Simulation summary

Within DFT (r2SCAN), Pd_Si in alpha-quartz silicon(IV) oxide (lowest formation energy configuration for each q) (remark: the supercell may bias an open shell's anisotropy; not checked against measurements) is found to have a change in formation energy per unit tensile biaxial strain in the (001) plane for charge state -1 with the Fermi level at the valence band maximum of -83 meV/%, a strain derivative of the defect formation energy for uniaxial stress along [100] (tensile strain positive), charge state -1, EF at the VBM, minimum over defect orientations of -45 meV/% and a maximum strain derivative of the defect formation energy over orientations, uniaxial tension along [100], charge state -1, Fermi level at the VBM of -14 meV/%.
The (Va_O + N_O) complex in hexagonal lanthanum(III) oxide (lowest formation energy configuration for each q) was studied in DFT (r2SCAN) (remark: the supercell may bias an open shell's anisotropy; not checked against measurements), where its slope of the defect formation energy versus biaxial strain in the (001) plane (tensile positive) for charge state 0 equals -123 meV/% and its dE_f/dε (uniaxial stress ∥ [100], tensile ε > 0, q = 0) equals -24 meV/%.
Sc_Si in β-trisilicon tetranitride (lowest formation energy configuration for each q) was studied in hybrid DFT (HSE06) (remark: the supercell may bias an open shell's anisotropy; not checked against measurements), where its slope of the defect formation energy versus biaxial strain in the (001) plane (tensile positive) for charge state 0 equals -318 meV/%, its minimum ∂E_form/∂ε over orientations, uniaxial tension along [100] with lateral relaxation, charge state 0 equals -154 meV/% and its highest slope of formation energy vs. tensile strain among defect orientations, uniaxial stress along [100], charge 0 equals -46 meV/%.
Within hybrid DFT (HSE06), the (Va_Mg + Li_Mg) complex in MgO (magnesium monoxide) (lowest formation energy configuration for each q) (remark: the supercell may bias an open shell's anisotropy; not checked against measurements) is found to have a lower bound over defect orientations of the formation energy change per unit tensile biaxial strain in the (001) plane, charge -1, Fermi level at VBM of -38 meV/%, an upper bound over defect orientations of the formation energy change per unit tensile biaxial strain in the (001) plane, charge -1, Fermi level at VBM of -27 meV/%, a strain derivative of the defect formation energy for uniaxial stress along [110] (tensile strain positive), charge state -1, EF at the VBM, minimum over defect orientations of -22 meV/% and a maximum strain derivative of the defect formation energy over orientations, uniaxial tension along [110], charge state -1, Fermi level at the VBM of -4 meV/%.
Within hybrid DFT (HSE06), N on O's site next to a vacancy of Al in α-Al2O3 in R-3c (in its lowest form at each charge) (remark: the supercell may bias an open shell's anisotropy; not checked against measurements) is found to have a change in formation energy per unit tensile biaxial strain in the (001) plane for charge state -1 with the Fermi level at the valence band maximum of -206 meV/%, a strain derivative of the defect formation energy for uniaxial stress along [100] (tensile strain positive), charge state -1, EF at the VBM, minimum over defect orientations of -105 meV/% and a maximum strain derivative of the defect formation energy over orientations, uniaxial tension along [100], charge state -1, Fermi level at the VBM of -13 meV/%.
The (C_O + C_O) complex in beta-gallia (lowest formation energy configuration for each q) was studied in hybrid DFT (HSE06) (remark: the supercell may bias an open shell's anisotropy; not checked against measurements), where its change in formation energy per unit tensile biaxial strain in the (001) plane for charge state +1 with the Fermi level at the valence band maximum equals -55 meV/% and its formation energy strain slope, uniaxial tension ∥ [100], q = +1, EF − E_VBM = 0 equals 41 meV/%.
Fe on In's site in bixbyite In2O3 in Ia-3 (in its lowest form at each charge) was studied in DD-r2SCAN (remark: the supercell may bias an open shell's anisotropy; not checked against measurements), where its lower bound over defect orientations of the formation energy change per unit tensile biaxial strain in the (001) plane, charge +1, Fermi level at VBM equals 80 meV/%, its upper bound over defect orientations of the formation energy change per unit tensile biaxial strain in the (001) plane, charge +1, Fermi level at VBM equals 95 meV/%, its strain derivative of the defect formation energy for uniaxial stress along [110] (tensile strain positive), charge state +1, EF at the VBM, minimum over defect orientations equals -21 meV/% and its maximum strain derivative of the defect formation energy over orientations, uniaxial tension along [110], charge state +1, Fermi level at the VBM equals 78 meV/%.
Hg_Hf in monoclinic hafnium dioxide in P2_1/c (lowest formation energy configuration for each q) was studied in DFT (r2SCAN) (remark: the supercell may bias an open shell's anisotropy; not checked against measurements), where its change in formation energy per unit tensile biaxial strain in the (001) plane for charge state -1 with the Fermi level at the valence band maximum equals -188 meV/% and its formation energy strain slope, uniaxial tension ∥ [100], q = -1, EF − E_VBM = 0 equals -89 meV/%.
Within hybrid DFT (HSE06), Sn on Zr's site in monoclinic ZrO2 in P21/c (in its lowest form at each charge) (remark: the supercell may bias an open shell's anisotropy; not checked against measurements) is found to have a change in formation energy per unit tensile biaxial strain in the (001) plane for charge state +1 with the Fermi level at the valence band maximum of 33 meV/% and a formation energy strain slope, uniaxial tension ∥ [100], q = +1, EF − E_VBM = 0 of 7 meV/%.
Within DFT (r2SCAN), Ni_Si in Si2N2O (disilicon dinitride oxide) in Cmc2_1 (lowest formation energy configuration for each q) (remark: the supercell may bias an open shell's anisotropy; not checked against measurements) is found to have a change in formation energy per unit tensile biaxial strain in the (001) plane for charge state -2 with the Fermi level at the valence band maximum of -229 meV/% and a formation energy strain slope, uniaxial tension ∥ [100], q = -2, EF − E_VBM = 0 of -129 meV/%.
The (Va_O + Al_Hf) complex in HfZrO4 (hafnium zirconate) in Pc (ordered alloy, ground-state structure in each charge state) was studied in DFT (r2SCAN) (remark: the supercell may bias an open shell's anisotropy; not checked against measurements), where its slope of the defect formation energy versus biaxial strain in the (001) plane (tensile positive) for charge state 0 equals 70 meV/% and its dE_f/dε (uniaxial stress ∥ [100], tensile ε > 0, q = 0) equals 5 meV/%.
Within hybrid DFT (HSE06), Ir on Ga's site in InGaZnO4 in P2/m (with its cations ordered, in its lowest form at each charge) (remark: the supercell may bias an open shell's anisotropy; not checked against measurements) is found to have a change in formation energy per unit tensile biaxial strain in the (001) plane for charge state +1 with the Fermi level at the valence band maximum of -5 meV/% and a formation energy strain slope, uniaxial tension ∥ [100], q = +1, EF − E_VBM = 0 of 28 meV/%.
In on Sn's site in rutile SnO2 in P42/mnm (in its lowest form at each charge) was studied in hybrid DFT (HSE06) (remark: the supercell may bias an open shell's anisotropy; not checked against measurements), where its slope of the defect formation energy versus biaxial strain in the (001) plane (tensile positive) for charge state 0 equals -85 meV/% and its dE_f/dε (uniaxial stress ∥ [100], tensile ε > 0, q = 0) equals -18 meV/%.
The (Va_O + Va_La) complex in rhombohedral perovskite lanthanum aluminum oxide (lowest formation energy configuration for each q) was studied in hybrid DFT (HSE06) (remark: rough, as the host's stress is far from linear; the supercell may bias an open shell's anisotropy; not checked against measurements), where its slope of the defect formation energy versus biaxial strain in the (001) plane (tensile positive) for charge state 0 equals 41 meV/%, its minimum ∂E_form/∂ε over orientations, uniaxial tension along [100] with lateral relaxation, charge state 0 equals -11 meV/% and its highest slope of formation energy vs. tensile strain among defect orientations, uniaxial stress along [100], charge 0 equals 47 meV/%.
The (H_i + N_O) complex in cubic yttrium(III) oxide (lowest formation energy configuration for each q) was studied in DD-r2SCAN (remark: the pair may not be bound; the supercell may bias an open shell's anisotropy; not checked against measurements), where its lower bound over defect orientations of the formation energy change per unit tensile biaxial strain in the (001) plane, charge +3, Fermi level at VBM equals -182 meV/%, its upper bound over defect orientations of the formation energy change per unit tensile biaxial strain in the (001) plane, charge +3, Fermi level at VBM equals 2 meV/%, its strain derivative of the defect formation energy for uniaxial stress along [110] (tensile strain positive), charge state +3, EF at the VBM, minimum over defect orientations equals -87 meV/% and its maximum strain derivative of the defect formation energy over orientations, uniaxial tension along [110], charge state +3, Fermi level at the VBM equals 23 meV/%.
Ag_Ge in tetragonal germanium oxide (lowest formation energy configuration for each q) was studied in DFT (r2SCAN) (remark: the supercell may bias an open shell's anisotropy; not checked against measurements), where its slope of the defect formation energy versus biaxial strain in the (001) plane (tensile positive) for charge state 0 equals -167 meV/% and its dE_f/dε (uniaxial stress ∥ [100], tensile ε > 0, q = 0) equals -44 meV/%.